Simulation summary

DFT-r2SCAN run on α-barium hexafluorozirconate finished: vibrational contribution to the free energy at 50 K = 48 meV per atom, vibrational contribution to the free energy at 100 K = 46 meV per atom, vibrational contribution to the free energy at 200 K = 32 meV per atom, vibrational contribution to the free energy at 298 K = 9 meV per atom, vibrational contribution to the free energy at 600 K = -101 meV per atom, vibrational contribution to the free energy at 1000 K = -303 meV per atom
DFT-r2SCAN run on hafnium titanate (space group P1̄, triclinic) finished: vibrational contribution to the free energy at 50 K = 71 meV per atom, vibrational contribution to the free energy at 100 K = 70 meV per atom, vibrational contribution to the free energy at 200 K = 63 meV per atom, vibrational contribution to the free energy at 298 K = 48 meV per atom, vibrational contribution to the free energy at 600 K = -32 meV per atom, vibrational contribution to the free energy at 1000 K = -193 meV per atom
DFT-r2SCAN run on Al₃RuSc₄ (space group P4/mmm, tetragonal) finished: vibrational contribution to the free energy at 50 K = 40 meV per atom, vibrational contribution to the free energy at 100 K = 38 meV per atom, vibrational contribution to the free energy at 200 K = 24 meV per atom, vibrational contribution to the free energy at 298 K = 1 meV per atom, vibrational contribution to the free energy at 600 K = -112 meV per atom, vibrational contribution to the free energy at 1000 K = -322 meV per atom
DFT-r2SCAN run on La2InO2 (space group I4/mmm) finished: vibrational contribution to the free energy at 50 K = 37 meV per atom, vibrational contribution to the free energy at 100 K = 32 meV per atom, vibrational contribution to the free energy at 200 K = 12 meV per atom, vibrational contribution to the free energy at 298 K = -19 meV per atom, vibrational contribution to the free energy at 600 K = -153 meV per atom, vibrational contribution to the free energy at 1000 K = -390 meV per atom
r²SCAN+rVV10 run on CdTbCsSe₃ (space group Cmcm, orthorhombic) finished: vibrational contribution to the free energy at 50 K = 19 meV per atom, vibrational contribution to the free energy at 100 K = 12 meV per atom, vibrational contribution to the free energy at 200 K = -17 meV per atom, vibrational contribution to the free energy at 298 K = -58 meV per atom, vibrational contribution to the free energy at 600 K = -227 meV per atom, vibrational contribution to the free energy at 1000 K = -511 meV per atom
r²SCAN+rVV10 run on neodymium(III) telluride (space group Pnma, orthorhombic) finished: vibrational contribution to the free energy at 50 K = 18 meV per atom, vibrational contribution to the free energy at 100 K = 11 meV per atom, vibrational contribution to the free energy at 200 K = -18 meV per atom, vibrational contribution to the free energy at 298 K = -59 meV per atom, vibrational contribution to the free energy at 600 K = -229 meV per atom, vibrational contribution to the free energy at 1000 K = -513 meV per atom
DFT-r2SCAN run on BaGe2F6 (space group C2/c) finished: vibrational contribution to the free energy at 50 K = 41 meV per atom, vibrational contribution to the free energy at 100 K = 37 meV per atom, vibrational contribution to the free energy at 200 K = 18 meV per atom, vibrational contribution to the free energy at 298 K = -10 meV per atom, vibrational contribution to the free energy at 600 K = -137 meV per atom, vibrational contribution to the free energy at 1000 K = -364 meV per atom
r²SCAN+rVV10 run on AgLaSrS₃ (space group Pnma, orthorhombic) finished: vibrational contribution to the free energy at 50 K = 29 meV per atom, vibrational contribution to the free energy at 100 K = 24 meV per atom, vibrational contribution to the free energy at 200 K = 3 meV per atom, vibrational contribution to the free energy at 298 K = -29 meV per atom, vibrational contribution to the free energy at 600 K = -171 meV per atom, vibrational contribution to the free energy at 1000 K = -418 meV per atom